perovskite-type LaAlO3, (001) film at +3% biaxial strain, space group Imma, pseudocubic axes a ≤ b, single domain at 0 K and fixed strain | r²SCAN+rVV10 with PBEsol's Born charges and ε∞ (remark: not checked against measurements) | mean static permittivity: 32.0 | static permittivity normal to the film: 23.6 | static permittivity along a: 36.2 | static permittivity along b: 36.3 | static permittivity along c: 23.6
F at the Σ11 (113)[1-10] symmetric tilt grain boundary of fcc Cu, Γ = 1/0.85 atoms/nm² | RPBE (remark: only its sign in r2SCAN was checked against measurements) | Rice-Wang change in the work of separation per solute atom (negative if embrittling) (solute at its most stable site on either fracture surface): -2.22 eV
amorphous SiO2 surface bearing 4.1 OH groups per nm², reaction O-H* + SiH3(NiPr2) → O-SiH3* + HNiPr2 (first ligand exchange), 1.45 nm² simulation cell | HSE06-D3(BJ)//r²SCAN+rVV10 (remark: not checked against measurements; one patch of a glass that a learned potential made; the reference surface relaxed to a lower form) | adsorption energy before reaction (negative if bound): -1.13 eV | reaction energy (from the separated reactants to the separated products): -0.69 eV | reaction energy (from the separated reactants to the separated products, at the best site found): -0.85 eV | reaction energy (from the separated reactants to the adsorbed products, before desorption): -1.28 eV | desorption energy of the gaseous product: 0.59 eV
ruthenium metal in P6_3/mmc | RPBE (remark: not checked against measurements) | Ru Frenkel pair formation energy (defects far apart): 10.29 eV